* α-cristobalite SiO2(101) surface with 4.9 single silanol groups per nm², Si atom (in C2H7NSi; bonded to H and N, and to O of the surface) of the adsorbed product of the step O-SiH(NMe2)2* + H → O-SiH(NMe2)* + HNMe2 (earlier: SiH(NMe2)3 binds at O-H and loses NMe2 as HNMe2), coverage = 0.61/nm2: HSE06 ΔSCF on r2SCAN+rVV10 geometries (remark: not checked against measurements; the product may have lower forms) core-level Si 2p3/2 binding-energy shift (relative to Si bonded to H and 3 N in gaseous SiH(NMe2)3) 1.57 eV
* clean (0001) face of Al2O3 in the alpha phase, Si atom (in CH3Cl2Si; bonded to C and 2 Cl, and to O of the surface) of reacted SiMeCl3 (split into CH3Cl2Si (on Al and O) and Cl (on Al)), coverage = 0.73/nm2: r2SCAN ΔSCF on r2SCAN+rVV10 geometries (remark: not checked against measurements; other products may be lower) core-level Si 2p3/2 binding-energy shift (relative to Si bonded to C and 3 Cl in gaseous SiMeCl3) -1.10 eV, initial-state part of the Si 2p3/2 shift (relative to Si bonded to C and 3 Cl in gaseous SiMeCl3) -0.24 eV, final-state (screening) part of the Si 2p3/2 shift (relative to Si bonded to C and 3 Cl in gaseous SiMeCl3) -0.86 eV
* Ru(0001) with one hcp-bound O atom per four top-layer Ru atoms (2×2 periodicity), Si atom (bonded to 2 C and 2 Cl) of intact adsorbed SiMe2Cl2, coverage = 0.99/nm2: r2SCAN ΔSCF on r2SCAN+rVV10 geometries (remark: not checked against measurements; at best metastable, as a reacted form is lower) core-level Si 2p3/2 binding-energy shift (relative to Si bonded to 2 C and 2 Cl in gaseous SiMe2Cl2, after adding the adsorbate-free surface's work function) -0.88 eV, initial-state part of the Si 2p3/2 shift (relative to Si bonded to 2 C and 2 Cl in gaseous SiMe2Cl2, after adding the adsorbate-free surface's work function) 0.95 eV, final-state (screening) part of the Si 2p3/2 shift (relative to Si bonded to 2 C and 2 Cl in gaseous SiMe2Cl2, after adding the adsorbate-free surface's work function) -1.83 eV